{"formula": "Ge2Si", "sg": "No. 8", "case": "V_Ge^× defect (site 4 of 8), 72-atom cell", "xc": "optB88-vdW", "theoretical gap between filled and empty levels [eV]": 0.000}
{"formula": "copper monoxide", "sg": "No. 131", "case": "Ge_Cu defect, 1 in 16", "xc": "r2SCAN+SOC", "density of states within about 0.4 eV of the Fermi level [states/eV per atom]": 0.577}
{"formula": "W3MoSe8", "sg": "No. 187", "case": "Sb_Se defect (site 4 of 4), 1 in 24", "xc": "HSE06+D3(BJ)", "theoretical widest gap near the Fermi level [eV]": 0.936, "theoretical gap between filled and empty levels [eV]": 0.000}
{"formula": "La2Cu6P3", "sg": "No. 189", "xc": "DFT-PBEsol", "energy of formation [eV/atom]": -0.63}
{"formula": "L12 Pd3Fe", "sg": "Pm-3m", "xc": "DFT (r2SCAN)", "net moment [μB/atom]": 1.11, "experimental value": "saturation moment per atom 0.975 μB (Cu3Au type (L1_2))"}
{"formula": "In2SiS3", "sg": "P-1", "case": "sheet, 1 layer", "xc": "HISS", "theoretical band gap [eV]": 3.20}
{"formula": "Sr2MgRh4As3", "sg": "No. 21", "case": "Au_Rh defect (site 2 of 3), 1 in 12", "xc": "DFT (r2SCAN)", "substitution energy [eV]": 1.31}
{"formula": "W2Mo2S5Te3", "sg": "No. 6", "xc": "r2SCAN+D3(BJ)", "lattice constant a [Å]": 5.703, "lattice constant b [Å]": 3.297, "lattice constant c [Å]": 13.10}
{"formula": "Sn2Ge11Si3", "sg": "No. 6", "case": "In_Ge defect (site 7 of 11), 1 in 22", "xc": "DFT (r2SCAN)", "lattice constant a [Å]": 7.043, "lattice constant b [Å]": 4.087, "lattice constant c [Å]": 13.56, "mean distance from the doped site to its 4 nearest neighbours [Å]": 2.598, "change in volume per atom [%]": 1.391}
{"formula": "Fe2MnGeN", "sg": "No. 140", "xc": "MACE-MPA-0 (machine-learned potential)", "remark": "not the ground state", "energy of formation [eV/atom]": -0.17}
{"formula": "V4CP2N", "sg": "No. 164", "case": "Vac_N^× defect, 32-atom cell", "xc": "mBEEF", "density of states within about 0.4 eV of the Fermi level [states/eV per atom]": 0.505}
{"formula": "(11-20)-oriented BeCdSSe surface", "sg": "No. 156", "case": "9.5 Å film", "xc": "HISS", "electron affinity [eV]": 3.13}
{"formula": "Au8ZnAl2", "sg": "P-1", "case": "(100) surface, 9.0 Å film", "xc": "hybrid DFT (HSE06)", "remark": "doubtful: the cells may differ in a second way, such as a distortion that only some of them made, so their differences needn't come from the stated change", "work function [eV]": 4.61}
{"formula": "FePt3", "sg": "No. 123", "case": "W_Fe defect, 1 in 8", "xc": "DFT (r2SCAN)", "density of states within about 0.4 eV of the Fermi level [states/eV per atom]": 0.698, "spin polarisation near the Fermi level [%]": -4.78, "net spin moment of the cell [μB]": 5.209, "largest spin moment on one atom [μB]": 3.630}
{"formula": "AgNiO2", "sg": "C2/c", "case": "(001) surface, 5.0 Å film", "xc": "DFT (r2SCAN)", "net moment [μB/atom]": 0.25}
{"formula": "ZrSnS4", "case": "Bi_Sn defect in a sheet, 1 in 6", "xc": "GAM", "theoretical widest gap near the Fermi level [eV]": 0.737, "theoretical gap between filled and empty levels [eV]": 0.000}